DFT results

1. CsCl-type CsI: BLYP formation enthalpy -1.58 eV per atom; vs observed: formation enthalpy -346.6 kJ/mol, or -1.796 eV/atom (B2, 298.15 K)
2. ZnSc2S4 (zinc scandium sulfide) (Fd-3m, No. 227): DFT (r2SCAN) formation enthalpy -1.85 eV per atom
3. rock-salt PrAs: BEEF-vdW formation enthalpy -1.49 eV per atom; vs observed: formation enthalpy -73.4 kcal/mol (NaCl structure)
4. Ba2BiInSe5 (barium bismuth indium selenide) (Cmc21, No. 36): rev-vdW-DF2 formation enthalpy -1.26 eV per atom